{"formula": "NbAs2", "sg": "C2/m", "xc": "hybrid DFT (HSE06)", "computed gap between filled and empty levels [eV]": 0.000}
{"formula": "Sn6Ge3Si5", "sg": "Cm", "case": "aluminum incorporated on the tin sublattice (site 3 of 6), 1 out of 18", "xc": "hybrid DFT (HSE06)", "computed gap between filled and empty levels [eV]": 0.000}
{"formula": "GaCdInF6", "sg": "P312", "case": "neutral interstitial fluorine, supercell size: 27 atoms", "xc": "hybrid DFT (HSE06)", "computed gap between filled and empty levels [eV]": 1.615, "net spin moment of the cell [μB]": 1, "largest spin moment on one atom [μB]": 0.234}
{"formula": "ZnHg3CdS5", "sg": "Cm", "xc": "DFT-PBEsol", "computed gap between filled and empty levels [eV]": 0.000}
{"formula": "Te2Br", "sg": "Pnma", "case": "iodine incorporated on the tellurium sublattice (site 1 of 4), 1 out of 32", "xc": "HSE06+D3(BJ)", "remark": "doubtful: the cell isn't fully relaxed", "computed gap between filled and empty levels [eV]": 0.000}
{"formula": "HgCuAgSiSe4", "sg": "I-4", "case": "bismuth incorporated on the mercury sublattice, 1 out of 4", "xc": "BEEF-vdW", "computed gap between filled and empty levels [eV]": 0.000}
{"formula": "NaRb2P", "sg": "P6_3/mmc", "case": "neutral vacancy on the rubidium sublattice, supercell size: 32 atoms", "xc": "DD-r2SCANH", "computed gap between filled and empty levels [eV]": 0.000, "net spin moment of the cell [μB]": 1, "largest spin moment on one atom [μB]": 0.135}
{"formula": "CaF2", "sg": "Fm-3m", "case": "Ru substituting for Ca, 1 in 8", "xc": "DFT-PBEsol", "remark": "doubtful: the cell's symmetry or starting geometry may have kept it from a lower structure", "computed gap between filled and empty levels [eV]": 0.000}
{"formula": "Sn3Ge2Si3", "sg": "P3m1", "case": "neutral Si vacancy (site 3 of 3), 32-atom cell", "xc": "hybrid DFT (HSE06)", "computed gap between filled and empty levels [eV]": 0.000}
{"formula": "HfSn3S2Se6", "sg": "P2/m", "xc": "DFT (LDA)", "computed gap between filled and empty levels [eV]": 0.000}
{"formula": "Ba2SrPbSe4", "sg": "P2/m", "case": "neutral Pb-on-Se antisite (next to 3 Ba, 2 Pb and 1 Sr), 32-atom cell", "xc": "r2SCAN+rVV10", "computed gap between filled and empty levels [eV]": 0.283}
{"formula": "NiCoLa2O6", "sg": "R-3", "case": "manganese incorporated on the nickel sublattice, 1 out of 4", "xc": "DFT (r2SCAN)", "computed gap between filled and empty levels [eV]": 0.000}